Compound; Symmetry; Theory; Density of states within about 0.2 eV of the Fermi energy [states/eV per atom]; Average vF [10⁵ m/s]
tetragonal RhIrMo2; I4/mmm, #139; r²SCAN+rVV10; 0.477; 7.520